Calculated properties

PdSe (P-3m1), neutral Se-on-Pd antisite, 36-atom cell, Se-rich
functional: optB88-vdW
remark: doubtful: it includes the strain energy of another functional's geometry
formation energy E_f: 1.35 eV